compound; symmetry; system; method; remark; result
amorphous In-Zn oxide (In:Zn = 1:2); -; "In atom (with a share of the trapped electrons; neighbours O at 2.18, 2.18 and 2.24 Å; nearest metal Zn at 2.56 Å; 1.91 Å from the defect) at an O vacancy holding one H (charge -1; as H on metal; the missing O was bonded to 2 In and 2 Zn; nearest metals Zn at 1.9 Å, In at 1.9 Å, Zn at 2.4 Å, In at 2.6 Å and Zn at 3.0 Å)"; HSE06 on r2SCAN geometries; "such values missed their lab check, which had only other elements; a learned potential made the glass; it may ionize in a larger cell; metals trap two of the electrons, and in HSE06 such forms are almost never as stable as charge +1"; "¹¹⁵In quadrupolar coupling constant C_Q 438 MHz; electric field gradient asymmetry parameter 0.51"
α-cristobalite-type SiO2(101) with a surface OCH3 concentration of 4.9 × 10¹⁸ m⁻²; -; Cl atom (bonded to C of the surface) of reacted AlCl3 (split into AlCl2 (on O) and CH3Cl (with CH3 from the slab, with no bond to the surface)), coverage 0.61 per nm²; HSE06 ΔSCF on r2SCAN+rVV10 geometries; "its lab check passed, but had no case like this; other products may be lower"; BE(Cl 2p3/2) relative to E_vac of the surface prior to adsorption (single-line experimental calibration) 204.32 eV
monoclinic HfO2; P21/c; Li–Sn complex (Li_i–Sn_Hf), net spin 1 μB at charge 0 and 0 μB at charge -1, in a metastable form at charge 0; HISS; "one charge is never the lowest (negative U); the host also self-traps holes; such barriers missed their lab check, and real ones can be far lower"; ΔEb for h⁺ capture (Marcus), initial charge state -1 2.32 eV
amorphous In-Ga-Zn oxide (In:Ga:Zn = 1:2:1); -; 18 Zn atoms, defect-free, quenched sample 5; DFT (r2SCAN); "such values missed their lab check; a learned potential made the glass"; "site-averaged absolute value of C_Q for ⁶⁷Zn (all Zn sites) 17.9 MHz; average absolute ⁶⁷Zn NQCC (C_Q) across the 13 sites bonded to 4 O atoms 18.8 MHz; average absolute ⁶⁷Zn NQCC (C_Q) across the 5 sites bonded to 5 O atoms 15.4 MHz"